Simulation summary

r²SCAN+U gives K2Np3O14Se2 [P-1, No. 2] an onset of opposite-spin states below the top of the valence band of 0.00 eV and a width of the fully spin-polarized energy window above the CBM of 0.18 eV.

r²SCAN+U+rVV10 predicts that V2OF7 [Pc] has an onset of opposite-spin states below the top of the valence band of 2.14 eV and a width of the fully spin-polarized energy window above the CBM of 0.19 eV.